Computed values

We ran ωB97M-V//ωB97X-D3(BJ) on the gas-phase ion-pair formation e⁻ + BMe2 → BMe⁺ + CH3⁻ + e⁻ (remark: not checked against measurements) and found that its reaction threshold energy from thermochemistry at 0 K is 11.86 eV.
We ran CCSD(T)//ωB97X-D3(BJ) on the homogeneous gas-phase protolytic reaction between Ga(C2H5)3 and HCl producing Ga(C2H5)2Cl and C2H6 (remark: the same calculation in ωB97M-V missed its lab check on activation energies; its basis overbinds saddles with such heavy atoms, so the barrier is probably too low) and found that its enthalpy of the singlet transition state relative to the separated reactants at 298 K is 12.3 kJ mol⁻¹.
When the band of the O-H stretch of OH bonded to Ge (the higher in wavenumber of 2 such; one mode per cell) at the reacting site after the step O-H* + HfCl4 → O-HfCl3* + HCl on (2×1)-reconstructed Ge(100) surface with each dimer capped by one OH and one H and all OH on the same side of the row (1.3 nm² cell) is calculated with rev-vdW-DF2 (remark: the product may have lower forms), the average length of the bonds undergoing the stretching vibration is 0.975 Å.
When Li migration by the interstitial mechanism in rutile SnO2 [P42/mnm] (path: the lowest for long-range travel along one line, charge +1) is calculated with HSE06 (remark: not checked against measurements), the lowest principal value of the migration dipole tensor, P_saddle − ⟨P_ground⟩ with the ground state averaged over its orientations (positive when it dilates the lattice) is -2.1 eV, the middle eigenvalue of ΔP = P_saddle − ⟨P_ground state⟩, with ⟨ ⟩ the average over orientations (positive for lattice expansion) is -1.9 eV and the maximum eigenvalue of the elastic dipole difference P_saddle − ⟨Pgs⟩, with ⟨ ⟩ the average over orientations (positive = expansive) is 1.1 eV.
We ran r2SCAN on r2SCAN+rVV10 geometries on an O atom (bonded to N, and to 2 Mo of the surface) of intact adsorbed NO on bare Mo(110) surface (coverage 0.89 per nm²) and found that its ground-state QTAIM charge of O is -0.72 e, its Bader charge of O with the core hole (hole charge included) is -0.52 e and its adsorbate's uptake of Bader electrons in response to core ionisation (overstates the charge transfer) is 0.78.
We ran HSE06 (partly with r2SCAN force constants) + T-matrix and Boltzmann transport on interstitial Al in 4H-SiC [P63mc] (4H polytype, charge +3, no free-carrier scattering, averaged over directions) (remark: the same calculation in r2SCAN missed its lab check on dopants that give free carriers; the defect's scattering is probably a little low) and found that its defect density threshold for 10% suppression of κph at T = 300 K is 8.7e+18 cm^-3 and its defect density threshold for 50% suppression of κph at T = 300 K is 1.9e+20 cm^-3.
We ran r2SCAN on an O atom (bonded to 1 In, 1 Ga and 1 Zn; 3.02 Å from the defect) at an O vacancy holding one H (charge +1; as H on metal; the missing O was bonded to 2 Ga and 1 Zn; nearest metals Zn at 1.9 Å, Ga at 1.9 Å, Ga at 1.9 Å, Ga at 3.2 Å and Ga at 3.4 Å) in amorphous 1:1:4 indium-gallium-zinc oxide (remark: not checked against measurements; a learned potential made the glass; without the cell's charged background, about 0.2 eV higher per unit of positive charge; with the core hole its sign may differ) and found that its ΔEB(O 1s, initial state) with respect to the pristine-film O average is -0.17 eV and its initial-state O 1s core-level binding energy shift relative to the same atom in the defect-free structure is 0.26 eV.
When atomic H on the Ru(0001) surface (1.7 H atoms/nm², most stable site) is calculated with rev-vdW-DF2, the maximum host-atom displacement Δr_max is 0.02 Å and the host-lattice strain energy is 0.01 eV.